DFT results

r2SCAN+rVV10 predicts that trigonal TlAl2AsO6 (P-3, trigonal) has a bulk modulus of 55 GPa.